DFT results

Calculations on a RuB2-type OsB2(001) slab (top layer Os, then 2 B) with r2SCAN meta-GGA yield a tensile surface stress averaged over directions of 1.9 N/m.